C2F4 in P21/c by BSE on r2SCAN -> linear dichroism of the C K edge 14.60 Mb, depth of the C K edge's first peak under the conduction band by the Bethe-Salpeter equation 7.0 eV